Relaxed structures from a DFT study of Co(CH2CHCH2)(CO)3 adsorbed on Co/Si-terminated CoSi(100) precovered with 6.4 Cl per nm²

They can include metastable forms and reference structures, such as a clean host or a free molecule. Learned potentials proposed many of the starting structures, and made any amorphous part.

A slab (C6Cl10Co65H5O3Si64, net moment 0.7 μB), relaxed in rev-vdW-DF2 with the first 64 atoms held:
153
Lattice="12.4992 0 0 0 12.4992 0 0 0 27.5" pbc="T T F"
Co 0 2.219 6
Co 6.25 2.219 6
Co 3.125 5.344 6
Co 9.374 5.344 6
Co 0 8.469 6
Co 6.25 8.469 6
Co 3.125 11.594 6
Co 9.374 11.594 6
Si 0.983 0 6.055
Si 7.232 0 6.055
Si 4.107 3.125 6.055
Si 10.357 3.125 6.055
Si 0.983 6.25 6.055
Si 7.232 6.25 6.055
Si 4.107 9.374 6.055
Si 10.357 9.374 6.055
Si 4.687 0.58 6.874
Si 10.937 0.58 6.874
Co 2.468 1.562 6.929
Co 8.718 1.562 6.929
Si 1.562 3.704 6.874
Si 7.812 3.704 6.874
Co 5.593 4.687 6.929
Co 11.842 4.687 6.929
Si 4.687 6.829 6.874
Si 10.937 6.829 6.874
Co 2.468 7.812 6.929
Co 8.718 7.812 6.929
Si 1.562 9.954 6.874
Si 7.812 9.954 6.874
Co 5.593 10.937 6.929
Co 11.842 10.937 6.929
Co 4.687 2.468 8.21
Co 10.937 2.468 8.21
Co 1.562 5.593 8.21
Co 7.812 5.593 8.21
Co 4.687 8.718 8.21
Co 10.937 8.718 8.21
Co 1.562 11.842 8.21
Co 7.812 11.842 8.21
Si 0.58 1.562 8.264
Si 6.829 1.562 8.264
Si 3.704 4.687 8.264
Si 9.954 4.687 8.264
Si 0.58 7.812 8.264
Si 6.829 7.812 8.264
Si 3.704 10.937 8.264
Si 9.954 10.937 8.264
Co 5.344 0 9.138
Co 11.594 0 9.138
Si 3.125 0.983 9.084
Si 9.374 0.983 9.084
Co 2.219 3.125 9.138
Co 8.469 3.125 9.138
Si 0 4.107 9.084
Si 6.25 4.107 9.084
Co 5.344 6.25 9.138
Co 11.594 6.25 9.138
Si 3.125 7.232 9.084
Si 9.374 7.232 9.084
Co 2.219 9.374 9.138
Co 8.469 9.374 9.138
Si 0 10.357 9.084
Si 6.25 10.357 9.084
Co 0.028 2.207 10.424
Co 6.273 2.226 10.421
Co 9.359 5.325 10.427
Co 3.137 5.364 10.405
Co 0.025 8.475 10.393
Co 6.248 8.475 10.416
Co 3.116 11.589 10.449
Co 9.408 11.606 10.415
Si 4.11 3.108 10.474
Si 10.37 3.095 10.492
Si 7.227 6.24 10.527
Si 0.979 6.26 10.467
Si 4.106 9.38 10.513
Si 10.348 9.364 10.453
Si 0.993 12.498 10.515
Si 7.233 12.495 10.479
Si 10.963 0.569 11.339
Co 2.495 1.528 11.345
Co 8.767 1.521 11.336
Si 1.597 3.675 11.295
Si 7.854 3.661 11.32
Co 5.607 4.646 11.338
Co 11.866 4.627 11.324
Si 10.91 6.74 11.326
Si 4.686 6.827 11.316
Co 8.736 7.767 11.334
Si 1.585 9.919 11.295
Si 7.828 9.922 11.3
Co 5.626 10.904 11.342
Co 11.856 10.948 11.307
Si 4.657 0.536 11.381
Co 2.471 7.807 11.364
Co 1.568 5.605 12.53
Co 10.983 8.651 12.485
Co 7.859 11.829 12.544
Co 11.006 2.442 12.609
Co 4.758 2.478 12.579
Co 4.701 8.72 12.617
Si 9.975 4.637 12.726
Si 3.675 4.753 12.699
Co 7.791 5.517 12.662
Si 6.832 7.859 12.743
Co 1.518 11.713 12.733
Si 6.896 1.514 12.757
Si 0.664 1.555 12.787
Si 0.62 7.733 12.799
Si 3.802 10.933 12.823
Si 9.972 10.982 12.768
Co 2.269 3.123 13.435
Co 5.322 6.212 13.407
Co 8.559 9.316 13.366
Si 12.346 10.14 13.351
Co 8.526 2.956 13.497
Si 6.335 3.931 13.505
Si 0.141 4.026 13.514
Co 11.581 6.179 13.48
Co 2.31 9.291 13.547
Co 5.465 12.415 13.451
Co 11.653 12.481 13.579
Si 9.429 0.815 13.728
Si 6.435 10.304 13.716
Si 3.217 7.164 13.763
Si 9.79 7.507 14.027
Si 3.833 1.612 14.387
C 2.006 12.078 14.437
Cl 8.311 6.207 14.887
O 2.74 0.382 15.057
Co 0.895 10.749 15.12
C 2.616 9.707 15.339
C 11.957 0.904 15.428
H 0.35 1.546 15.433
Cl 5.589 4.815 15.355
Cl 11.904 4.9 15.418
Cl 8.813 0.017 15.63
Cl 8.671 3.2 15.64
Cl 9.377 9.055 15.577
Cl 5.412 0.798 15.656
H 11.065 1.487 15.683
Cl 2.794 3.08 15.706
Cl 2.637 6.577 15.724
Cl 6.124 9.918 15.76
C 0.147 9.363 15.963
C 12.11 12.192 16.207
O 3.249 9.634 16.318
H 11.182 11.654 16.427
O 12.32 8.461 16.595
C 0.787 11.802 16.894
H 1.628 12.491 16.972
H 0.686 11.103 17.726

A slab (C6Cl10Co65H5O3Si64), relaxed in rev-vdW-DF2 with the first 64 atoms held:
153
Lattice="12.4992 0 0 0 12.4992 0 0 0 27.5" pbc="T T F"
Co 0 2.219 6
Co 6.25 2.219 6
Co 3.125 5.344 6
Co 9.374 5.344 6
Co 0 8.469 6
Co 6.25 8.469 6
Co 3.125 11.594 6
Co 9.374 11.594 6
Si 0.983 0 6.055
Si 7.232 0 6.055
Si 4.107 3.125 6.055
Si 10.357 3.125 6.055
Si 0.983 6.25 6.055
Si 7.232 6.25 6.055
Si 4.107 9.374 6.055
Si 10.357 9.374 6.055
Si 4.687 0.58 6.874
Si 10.937 0.58 6.874
Co 2.468 1.562 6.929
Co 8.718 1.562 6.929
Si 1.562 3.704 6.874
Si 7.812 3.704 6.874
Co 5.593 4.687 6.929
Co 11.842 4.687 6.929
Si 4.687 6.829 6.874
Si 10.937 6.829 6.874
Co 2.468 7.812 6.929
Co 8.718 7.812 6.929
Si 1.562 9.954 6.874
Si 7.812 9.954 6.874
Co 5.593 10.937 6.929
Co 11.842 10.937 6.929
Co 4.687 2.468 8.21
Co 10.937 2.468 8.21
Co 1.562 5.593 8.21
Co 7.812 5.593 8.21
Co 4.687 8.718 8.21
Co 10.937 8.718 8.21
Co 1.562 11.842 8.21
Co 7.812 11.842 8.21
Si 0.58 1.562 8.264
Si 6.829 1.562 8.264
Si 3.704 4.687 8.264
Si 9.954 4.687 8.264
Si 0.58 7.812 8.264
Si 6.829 7.812 8.264
Si 3.704 10.937 8.264
Si 9.954 10.937 8.264
Co 5.344 0 9.138
Co 11.594 0 9.138
Si 3.125 0.983 9.084
Si 9.374 0.983 9.084
Co 2.219 3.125 9.138
Co 8.469 3.125 9.138
Si 0 4.107 9.084
Si 6.25 4.107 9.084
Co 5.344 6.25 9.138
Co 11.594 6.25 9.138
Si 3.125 7.232 9.084
Si 9.374 7.232 9.084
Co 2.219 9.374 9.138
Co 8.469 9.374 9.138
Si 0 10.357 9.084
Si 6.25 10.357 9.084
Co 0.022 2.205 10.424
Co 6.264 2.242 10.435
Co 9.382 5.326 10.405
Co 3.147 5.36 10.417
Co 0.017 8.475 10.406
Co 6.25 8.457 10.422
Co 9.415 11.612 10.414
Si 0.987 0.001 10.519
Si 7.23 0.01 10.478
Si 4.11 3.108 10.516
Si 10.366 3.09 10.489
Si 7.229 6.238 10.469
Si 0.987 6.257 10.459
Si 4.104 9.368 10.51
Si 10.355 9.375 10.455
Co 3.11 11.588 10.45
Si 10.953 0.567 11.349
Co 2.495 1.53 11.342
Si 1.597 3.667 11.297
Si 7.843 3.679 11.309
Co 11.854 4.622 11.319
Si 4.674 6.834 11.341
Si 10.957 6.764 11.289
Co 8.747 7.762 11.3
Si 1.576 9.933 11.296
Si 7.85 9.926 11.281
Co 5.634 10.885 11.325
Co 11.849 10.956 11.318
Si 4.66 0.553 11.391
Co 8.751 1.54 11.358
Co 5.581 4.694 11.405
Co 2.464 7.805 11.367
Co 1.552 5.59 12.518
Co 10.914 8.658 12.518
Co 7.878 11.84 12.525
Co 10.995 2.445 12.61
Co 7.827 5.602 12.557
Co 4.692 8.729 12.633
Co 4.767 2.482 12.657
Si 9.941 4.652 12.732
Si 6.857 7.787 12.715
Si 3.754 10.948 12.747
Si 6.886 1.524 12.795
Si 0.659 1.557 12.784
Si 3.676 4.744 12.751
Si 0.566 7.729 12.794
Si 9.961 10.939 12.82
Co 1.525 11.752 12.769
Si 12.359 10.128 13.34
Co 11.562 6.135 13.43
Co 8.49 9.268 13.385
Co 5.451 12.412 13.43
Co 8.52 3.038 13.501
Co 2.266 3.102 13.464
Si 0.124 4.015 13.508
Si 6.391 3.998 13.514
Si 9.468 7.106 13.542
Co 2.27 9.299 13.534
Si 6.45 10.282 13.53
Co 5.318 6.288 13.567
Co 11.644 12.489 13.589
Si 9.435 0.859 13.702
Si 3.046 7.114 13.736
C 2.064 12.115 14.472
Si 3.988 1.635 14.59
O 2.837 0.357 15.118
Co 0.888 10.797 15.105
Cl 5.475 7.863 15.155
C 2.579 9.705 15.336
C 11.953 0.927 15.422
H 0.355 1.556 15.422
Cl 5.598 4.742 15.365
Cl 11.9 4.886 15.403
Cl 8.855 8.085 15.427
Cl 5.732 11.177 15.394
Cl 8.789 0.213 15.639
Cl 8.745 3.538 15.592
H 11.069 1.522 15.677
Cl 2.422 3.141 15.678
Cl 2.443 6.553 15.69
C 0.002 9.456 15.882
C 12.098 12.22 16.209
Cl 5.134 1.685 16.341
O 3.221 9.616 16.307
H 11.166 11.694 16.438
O 12.007 8.602 16.47
C 0.774 11.823 16.895
H 1.616 0.011 16.982
H 0.67 11.115 17.72

A slab (C6Cl10Co65H5O3Si64), relaxed in rev-vdW-DF2 with the first 64 atoms held:
153
Lattice="12.4992 0 0 0 12.4992 0 0 0 27.5" pbc="T T F"
Co 0 2.219 6
Co 6.25 2.219 6
Co 3.125 5.344 6
Co 9.374 5.344 6
Co 0 8.469 6
Co 6.25 8.469 6
Co 3.125 11.594 6
Co 9.374 11.594 6
Si 0.983 0 6.055
Si 7.232 0 6.055
Si 4.107 3.125 6.055
Si 10.357 3.125 6.055
Si 0.983 6.25 6.055
Si 7.232 6.25 6.055
Si 4.107 9.374 6.055
Si 10.357 9.374 6.055
Si 4.687 0.58 6.874
Si 10.937 0.58 6.874
Co 2.468 1.562 6.929
Co 8.718 1.562 6.929
Si 1.562 3.704 6.874
Si 7.812 3.704 6.874
Co 5.593 4.687 6.929
Co 11.842 4.687 6.929
Si 4.687 6.829 6.874
Si 10.937 6.829 6.874
Co 2.468 7.812 6.929
Co 8.718 7.812 6.929
Si 1.562 9.954 6.874
Si 7.812 9.954 6.874
Co 5.593 10.937 6.929
Co 11.842 10.937 6.929
Co 4.687 2.468 8.21
Co 10.937 2.468 8.21
Co 1.562 5.593 8.21
Co 7.812 5.593 8.21
Co 4.687 8.718 8.21
Co 10.937 8.718 8.21
Co 1.562 11.842 8.21
Co 7.812 11.842 8.21
Si 0.58 1.562 8.264
Si 6.829 1.562 8.264
Si 3.704 4.687 8.264
Si 9.954 4.687 8.264
Si 0.58 7.812 8.264
Si 6.829 7.812 8.264
Si 3.704 10.937 8.264
Si 9.954 10.937 8.264
Co 5.344 0 9.138
Co 11.594 0 9.138
Si 3.125 0.983 9.084
Si 9.374 0.983 9.084
Co 2.219 3.125 9.138
Co 8.469 3.125 9.138
Si 0 4.107 9.084
Si 6.25 4.107 9.084
Co 5.344 6.25 9.138
Co 11.594 6.25 9.138
Si 3.125 7.232 9.084
Si 9.374 7.232 9.084
Co 2.219 9.374 9.138
Co 8.469 9.374 9.138
Si 0 10.357 9.084
Si 6.25 10.357 9.084
Co 0.032 2.213 10.426
Co 6.271 2.233 10.423
Co 3.147 5.35 10.407
Co 9.352 5.317 10.435
Co 0.014 8.471 10.391
Co 6.249 8.47 10.415
Co 3.115 11.594 10.445
Co 9.404 11.602 10.416
Si 0.992 0.002 10.519
Si 4.114 3.107 10.481
Si 10.368 3.099 10.5
Si 0.981 6.248 10.471
Si 7.227 6.223 10.535
Si 4.108 9.395 10.477
Si 10.343 9.363 10.452
Si 7.231 12.498 10.479
Si 10.963 0.567 11.339
Co 2.493 1.533 11.35
Co 8.769 1.508 11.333
Si 1.604 3.681 11.304
Si 7.843 3.651 11.346
Co 11.882 4.634 11.337
Si 10.909 6.745 11.313
Si 4.682 6.822 11.308
Co 2.452 7.819 11.32
Co 8.726 7.754 11.345
Si 1.573 9.925 11.287
Si 7.824 9.922 11.298
Co 5.619 10.912 11.33
Co 11.852 10.947 11.303
Si 4.658 0.54 11.375
Co 5.606 4.66 11.352
Co 10.957 8.646 12.49
Co 7.848 11.826 12.547
Co 11.022 2.443 12.603
Co 4.757 2.463 12.59
Co 1.603 5.63 12.568
Co 4.683 8.738 12.553
Si 3.715 4.692 12.725
Si 9.961 4.67 12.723
Co 7.735 5.48 12.716
Si 6.813 7.867 12.726
Co 1.508 11.692 12.74
Si 0.668 1.543 12.797
Si 6.9 1.536 12.777
Si 0.594 7.744 12.797
Si 3.788 10.942 12.824
Si 9.96 10.967 12.765
Co 2.266 3.123 13.449
Co 5.303 6.195 13.435
Co 8.535 9.304 13.369
Si 12.321 10.138 13.352
Co 5.449 12.412 13.447
Co 8.611 2.928 13.469
Si 0.152 4.036 13.521
Co 11.561 6.177 13.478
Si 3.148 7.194 13.534
Si 6.315 3.892 13.649
Co 2.283 9.273 13.551
Co 11.642 12.467 13.576
Si 9.428 0.778 13.74
Si 6.407 10.302 13.706
Si 9.728 7.46 13.999
Si 3.805 1.575 14.39
C 1.976 12.04 14.458
Cl 8.185 6.199 14.894
O 2.68 0.374 15.073
Co 0.868 10.709 15.137
C 11.946 0.86 15.437
Cl 12.035 4.988 15.435
Cl 4.175 6.586 15.402
C 2.541 9.545 15.361
H 0.342 1.498 15.45
Cl 9.185 3.231 15.532
Cl 8.758 0.033 15.644
Cl 9.325 9.026 15.57
Cl 5.339 0.651 15.655
H 11.059 1.451 15.689
Cl 2.794 3.08 15.715
Cl 6.016 3.934 15.736
Cl 6.027 9.847 15.726
C 0.096 9.318 15.954
C 12.086 12.147 16.218
O 3.102 9.348 16.367
H 11.153 11.614 16.429
O 12.274 8.399 16.566
C 0.754 11.749 16.916
H 1.599 12.434 17.002
H 0.641 11.047 17.744

A slab (C6Cl10Co65H5O3Si64), relaxed in rev-vdW-DF2 with the first 64 atoms held:
153
Lattice="12.4992 0 0 0 12.4992 0 0 0 27.5" pbc="T T F"
Co 0 2.219 6
Co 6.25 2.219 6
Co 3.125 5.344 6
Co 9.374 5.344 6
Co 0 8.469 6
Co 6.25 8.469 6
Co 3.125 11.594 6
Co 9.374 11.594 6
Si 0.983 0 6.055
Si 7.232 0 6.055
Si 4.107 3.125 6.055
Si 10.357 3.125 6.055
Si 0.983 6.25 6.055
Si 7.232 6.25 6.055
Si 4.107 9.374 6.055
Si 10.357 9.374 6.055
Si 4.687 0.58 6.874
Si 10.937 0.58 6.874
Co 2.468 1.562 6.929
Co 8.718 1.562 6.929
Si 1.562 3.704 6.874
Si 7.812 3.704 6.874
Co 5.593 4.687 6.929
Co 11.842 4.687 6.929
Si 4.687 6.829 6.874
Si 10.937 6.829 6.874
Co 2.468 7.812 6.929
Co 8.718 7.812 6.929
Si 1.562 9.954 6.874
Si 7.812 9.954 6.874
Co 5.593 10.937 6.929
Co 11.842 10.937 6.929
Co 4.687 2.468 8.21
Co 10.937 2.468 8.21
Co 1.562 5.593 8.21
Co 7.812 5.593 8.21
Co 4.687 8.718 8.21
Co 10.937 8.718 8.21
Co 1.562 11.842 8.21
Co 7.812 11.842 8.21
Si 0.58 1.562 8.264
Si 6.829 1.562 8.264
Si 3.704 4.687 8.264
Si 9.954 4.687 8.264
Si 0.58 7.812 8.264
Si 6.829 7.812 8.264
Si 3.704 10.937 8.264
Si 9.954 10.937 8.264
Co 5.344 0 9.138
Co 11.594 0 9.138
Si 3.125 0.983 9.084
Si 9.374 0.983 9.084
Co 2.219 3.125 9.138
Co 8.469 3.125 9.138
Si 0 4.107 9.084
Si 6.25 4.107 9.084
Co 5.344 6.25 9.138
Co 11.594 6.25 9.138
Si 3.125 7.232 9.084
Si 9.374 7.232 9.084
Co 2.219 9.374 9.138
Co 8.469 9.374 9.138
Si 0 10.357 9.084
Si 6.25 10.357 9.084
Co 0.032 2.213 10.426
Co 6.271 2.233 10.423
Co 3.147 5.35 10.407
Co 9.352 5.317 10.435
Co 0.014 8.471 10.391
Co 6.249 8.471 10.415
Co 3.115 11.594 10.446
Co 9.404 11.602 10.416
Si 0.992 0.002 10.519
Si 7.231 -0.001 10.479
Si 4.114 3.108 10.482
Si 10.368 3.099 10.499
Si 0.982 6.249 10.471
Si 7.227 6.223 10.535
Si 4.108 9.396 10.477
Si 10.343 9.363 10.453
Si 10.963 0.568 11.339
Co 2.493 1.533 11.35
Co 8.769 1.509 11.333
Si 1.604 3.682 11.304
Si 7.843 3.651 11.345
Co 11.882 4.635 11.337
Si 10.91 6.746 11.313
Si 4.682 6.822 11.308
Co 2.452 7.819 11.32
Co 8.726 7.754 11.345
Si 1.573 9.925 11.287
Si 7.824 9.922 11.298
Co 5.62 10.912 11.33
Co 11.853 10.948 11.303
Si 4.658 0.54 11.375
Co 5.606 4.661 11.352
Co 10.957 8.647 12.49
Co 7.848 11.826 12.547
Co 11.022 2.445 12.602
Co 4.757 2.463 12.59
Co 1.603 5.631 12.568
Co 4.683 8.739 12.554
Si 3.716 4.693 12.726
Si 9.961 4.672 12.722
Co 7.735 5.481 12.715
Si 6.814 7.867 12.726
Co 1.509 11.693 12.74
Si 0.668 1.545 12.796
Si 6.9 1.536 12.776
Si 0.595 7.744 12.797
Si 3.788 10.943 12.825
Si 9.96 10.968 12.765
Co 2.266 3.123 13.449
Co 5.303 6.196 13.435
Co 8.535 9.305 13.369
Si 12.321 10.139 13.353
Co 5.45 12.412 13.448
Co 8.61 2.93 13.468
Si 0.152 4.038 13.521
Co 11.561 6.177 13.477
Si 3.148 7.194 13.534
Si 6.315 3.893 13.649
Co 2.283 9.274 13.551
Co 11.642 12.469 13.574
Si 9.429 0.78 13.737
Si 6.408 10.302 13.706
Si 9.729 7.461 14.001
Si 3.806 1.576 14.39
C 1.976 12.041 14.459
Cl 8.184 6.201 14.894
O 2.681 0.376 15.071
Co 0.869 10.709 15.137
C 11.945 0.866 15.434
H 0.342 1.502 15.446
Cl 12.036 4.991 15.436
Cl 4.175 6.588 15.401
C 2.54 9.543 15.361
Cl 9.183 3.235 15.532
Cl 8.76 0.037 15.642
Cl 9.326 9.028 15.57
Cl 5.339 0.65 15.655
H 11.058 1.459 15.684
Cl 2.795 3.081 15.715
Cl 6.016 3.935 15.736
Cl 6.028 9.845 15.726
C 0.095 9.322 15.956
C 12.083 12.153 16.215
O 3.101 9.344 16.368
H 11.15 11.62 16.423
O 12.273 8.403 16.569
C 0.751 11.755 16.914
H 1.594 12.44 17.002
H 0.636 11.055 17.743

A slab (C6Cl10Co65H5O3Si64), relaxed in rev-vdW-DF2 with the first 64 atoms held:
153
Lattice="12.4992 0 0 0 12.4992 0 0 0 27.5" pbc="T T F"
Co 0 2.219 6
Co 6.25 2.219 6
Co 3.125 5.344 6
Co 9.374 5.344 6
Co 0 8.469 6
Co 6.25 8.469 6
Co 3.125 11.594 6
Co 9.374 11.594 6
Si 0.983 0 6.055
Si 7.232 0 6.055
Si 4.107 3.125 6.055
Si 10.357 3.125 6.055
Si 0.983 6.25 6.055
Si 7.232 6.25 6.055
Si 4.107 9.374 6.055
Si 10.357 9.374 6.055
Si 4.687 0.58 6.874
Si 10.937 0.58 6.874
Co 2.468 1.562 6.929
Co 8.718 1.562 6.929
Si 1.562 3.704 6.874
Si 7.812 3.704 6.874
Co 5.593 4.687 6.929
Co 11.842 4.687 6.929
Si 4.687 6.829 6.874
Si 10.937 6.829 6.874
Co 2.468 7.812 6.929
Co 8.718 7.812 6.929
Si 1.562 9.954 6.874
Si 7.812 9.954 6.874
Co 5.593 10.937 6.929
Co 11.842 10.937 6.929
Co 4.687 2.468 8.21
Co 10.937 2.468 8.21
Co 1.562 5.593 8.21
Co 7.812 5.593 8.21
Co 4.687 8.718 8.21
Co 10.937 8.718 8.21
Co 1.562 11.842 8.21
Co 7.812 11.842 8.21
Si 0.58 1.562 8.264
Si 6.829 1.562 8.264
Si 3.704 4.687 8.264
Si 9.954 4.687 8.264
Si 0.58 7.812 8.264
Si 6.829 7.812 8.264
Si 3.704 10.937 8.264
Si 9.954 10.937 8.264
Co 5.344 0 9.138
Co 11.594 0 9.138
Si 3.125 0.983 9.084
Si 9.374 0.983 9.084
Co 2.219 3.125 9.138
Co 8.469 3.125 9.138
Si 0 4.107 9.084
Si 6.25 4.107 9.084
Co 5.344 6.25 9.138
Co 11.594 6.25 9.138
Si 3.125 7.232 9.084
Si 9.374 7.232 9.084
Co 2.219 9.374 9.138
Co 8.469 9.374 9.138
Si 0 10.357 9.084
Si 6.25 10.357 9.084
Co 0.022 2.215 10.412
Co 6.271 2.213 10.412
Co 3.143 5.359 10.41
Co 9.393 5.359 10.409
Co 0.011 8.477 10.426
Co 6.262 8.477 10.425
Co 3.145 11.589 10.419
Co 9.395 11.588 10.419
Si 4.113 3.121 10.468
Si 10.363 3.121 10.468
Si 0.984 6.254 10.484
Si 7.233 6.253 10.482
Si 4.111 9.358 10.517
Si 10.36 9.358 10.519
Si 0.992 12.483 10.472
Si 7.241 12.482 10.473
Si 4.705 0.552 11.317
Si 10.954 0.552 11.318
Co 2.489 1.519 11.318
Co 8.738 1.517 11.318
Si 1.584 3.678 11.3
Si 7.833 3.677 11.298
Co 5.6 4.646 11.324
Co 11.851 4.647 11.324
Si 4.695 6.812 11.344
Si 10.947 6.814 11.343
Co 2.497 7.785 11.35
Si 1.572 9.927 11.328
Si 7.823 9.925 11.33
Co 5.597 10.928 11.339
Co 11.845 10.929 11.341
Co 8.748 7.784 11.351
Co 4.711 2.473 12.549
Co 10.962 2.474 12.549
Co 7.834 5.587 12.547
Co 1.585 5.59 12.552
Co 1.609 11.856 12.569
Co 7.857 11.853 12.571
Si 0.564 1.532 12.748
Si 6.812 1.53 12.748
Co 4.732 8.739 12.661
Co 10.984 8.741 12.666
Si 3.678 4.687 12.768
Si 9.929 4.683 12.765
Si 0.595 7.754 12.79
Si 6.842 7.754 12.785
Si 3.725 10.901 12.849
Si 9.973 10.9 12.854
Co 2.215 3.036 13.418
Co 8.465 3.034 13.416
Co 5.365 6.153 13.426
Co 11.612 6.153 13.427
Co 2.241 9.274 13.445
Si 3.236 0.903 13.533
Si 9.483 0.903 13.532
Si 0.131 4.009 13.534
Si 6.381 4.005 13.533
Co 8.489 9.271 13.45
Co 5.369 12.39 13.542
Co 11.617 12.394 13.539
Si 0.093 10.302 13.553
Si 6.338 10.297 13.556
Si 9.504 7.149 13.72
Si 3.263 7.157 13.741
Cl 2.527 1.823 15.407
Cl 8.765 1.824 15.401
Cl 5.64 4.832 15.422
Cl 11.892 4.849 15.43
Cl 1.182 9.744 15.431
Cl 7.412 9.722 15.434
Cl 5.549 0.172 15.67
Cl 11.803 0.23 15.668
Cl 2.733 6.72 15.743
Cl 8.916 6.664 15.708
H 10.819 8.806 16.633
H 11.683 10.949 17.639
C 11.115 8.854 17.684
O 8.601 12.114 17.985
H 10.329 6.895 18.186
C 11.565 10.062 18.263
C 8.992 11.081 18.311
C 10.809 7.796 18.568
O 7.168 7.941 18.636
C 8.132 8.568 18.703
Co 9.62 9.518 18.868
H 12.171 10.036 19.171
H 11.379 7.677 19.491
C 9.823 9.722 20.646
O 9.903 9.876 21.783

A slab (Cl10Co64Si64), relaxed in rev-vdW-DF2 with the first 64 atoms held:
138
Lattice="12.4992 0 0 0 12.4992 0 0 0 27.5" pbc="T T F"
Co 0 2.219 6
Co 6.25 2.219 6
Co 3.125 5.344 6
Co 9.374 5.344 6
Co 0 8.469 6
Co 6.25 8.469 6
Co 3.125 11.594 6
Co 9.374 11.594 6
Si 0.983 0 6.055
Si 7.232 0 6.055
Si 4.107 3.125 6.055
Si 10.357 3.125 6.055
Si 0.983 6.25 6.055
Si 7.232 6.25 6.055
Si 4.107 9.374 6.055
Si 10.357 9.374 6.055
Si 4.687 0.58 6.874
Si 10.937 0.58 6.874
Co 2.468 1.562 6.929
Co 8.718 1.562 6.929
Si 1.562 3.704 6.874
Si 7.812 3.704 6.874
Co 5.593 4.687 6.929
Co 11.842 4.687 6.929
Si 4.687 6.829 6.874
Si 10.937 6.829 6.874
Co 2.468 7.812 6.929
Co 8.718 7.812 6.929
Si 1.562 9.954 6.874
Si 7.812 9.954 6.874
Co 5.593 10.937 6.929
Co 11.842 10.937 6.929
Co 4.687 2.468 8.21
Co 10.937 2.468 8.21
Co 1.562 5.593 8.21
Co 7.812 5.593 8.21
Co 4.687 8.718 8.21
Co 10.937 8.718 8.21
Co 1.562 11.842 8.21
Co 7.812 11.842 8.21
Si 0.58 1.562 8.264
Si 6.829 1.562 8.264
Si 3.704 4.687 8.264
Si 9.954 4.687 8.264
Si 0.58 7.812 8.264
Si 6.829 7.812 8.264
Si 3.704 10.937 8.264
Si 9.954 10.937 8.264
Co 5.344 0 9.138
Co 11.594 0 9.138
Si 3.125 0.983 9.084
Si 9.374 0.983 9.084
Co 2.219 3.125 9.138
Co 8.469 3.125 9.138
Si 0 4.107 9.084
Si 6.25 4.107 9.084
Co 5.344 6.25 9.138
Co 11.594 6.25 9.138
Si 3.125 7.232 9.084
Si 9.374 7.232 9.084
Co 2.219 9.374 9.138
Co 8.469 9.374 9.138
Si 0 10.357 9.084
Si 6.25 10.357 9.084
Co 0.023 2.218 10.407
Co 6.255 2.24 10.445
Co 3.154 5.338 10.426
Co 9.39 5.333 10.409
Co 0.011 8.456 10.406
Co 6.246 8.47 10.431
Co 3.144 11.581 10.427
Co 9.384 11.61 10.398
Si 7.218 0.012 10.5
Si 4.112 3.101 10.528
Si 10.37 3.109 10.47
Si 0.99 6.231 10.463
Si 7.237 6.24 10.471
Si 4.107 9.384 10.543
Si 10.36 9.365 10.46
Si 0.995 12.496 10.457
Si 10.949 0.553 11.325
Co 2.495 1.528 11.294
Co 8.734 1.57 11.319
Si 1.597 3.646 11.322
Si 7.835 3.69 11.313
Co 11.866 4.633 11.32
Si 4.692 6.845 11.32
Si 10.956 6.787 11.303
Co 2.49 7.776 11.334
Co 8.763 7.771 11.296
Si 1.561 9.907 11.308
Si 7.846 9.954 11.285
Co 11.815 10.915 11.29
Si 4.633 0.558 11.412
Co 5.589 4.698 11.414
Co 5.629 10.912 11.391
Co 1.557 5.574 12.548
Co 1.531 11.786 12.512
Co 10.998 2.463 12.566
Co 7.842 5.606 12.567
Co 10.952 8.725 12.558
Co 7.905 11.897 12.594
Si 0.628 1.488 12.749
Co 4.802 2.496 12.706
Si 9.949 4.646 12.741
Si 0.528 7.762 12.725
Si 6.893 7.778 12.686
Co 4.718 8.735 12.712
Si 6.902 1.524 12.823
Si 3.678 4.661 12.784
Si 9.981 10.897 12.787
Si 3.655 10.992 12.822
Co 11.573 6.141 13.423
Co 8.488 9.284 13.384
Si 9.485 0.935 13.548
Co 8.516 3.022 13.542
Co 2.222 3.06 13.481
Si 0.109 3.994 13.541
Si 6.406 4.042 13.543
Si 3.07 7.078 13.493
Si 9.496 7.137 13.544
Co 2.128 9.312 13.475
Si 0.045 10.286 13.465
Si 6.483 10.328 13.533
Co 11.616 12.377 13.485
Co 5.366 12.461 13.525
Co 5.28 6.31 13.555
Si 4.277 1.58 14.664
Cl 5.326 8.089 14.989
Cl 5.652 4.899 15.402
Cl 11.921 4.947 15.438
Cl 2.205 7.89 15.383
Cl 8.842 8.096 15.434
Cl 5.838 11.237 15.446
Cl 10.526 0.272 15.455
Cl 2.261 1.777 15.45
Cl 8.665 3.273 15.681
Cl 5.249 1.893 16.477
